Calculated properties

1. ordered Ba$_{4}$AuPTe$_{0.5}$Se$_{0.5}$S (#6): hybrid DFT (HSE06) volume per atom 36.7 Å3/atom
2. Pb4MgSe5 (I4): DFT-PBEsol volume per atom 27.0 Å3/atom
3. Cd$_{2}$HgS$_{3}$ (#44): DFT (r2SCAN) volume per atom 25.7 Å3/atom
4. TiTa$_{5}$Ge$_{3}$ (#146): MS1 volume per atom 17.5 Å3/atom
5. Au$_{3}$CuSn$_{3}$ (#148): DFT-PBEsol volume per atom 21.4 Å3/atom
6. ordered Mg$_{0.4}$Cd$_{0.2}$Zn$_{0.4}$S (#119): hybrid DFT (HSE06) volume per atom 22.1 Å3/atom
7. Sc$_{4}$Ag$_{2}$CuAl (#166): DFT-PBEsol volume per atom 18.6 Å3/atom
8. BeZnGe$_{2}$As$_{4}$ (#82): DFT (r2SCAN) volume per atom 21.1 Å3/atom
9. Ce$_{6}$CoSn$_{2}$ (#189): DFT-PBEsol volume per atom 24.5 Å3/atom
10. Cu2InAlS3Te (P1): DFT (r2SCAN) volume per atom 21.8 Å3/atom
11. Mg$_{2}$ZrPb (#123): HISS volume per atom 21.8 Å3/atom
12. Fe$_{4}$Ru$_{8}$MgInGa$_{2}$ (#139): DFT-PBEsol volume per atom 13.4 Å3/atom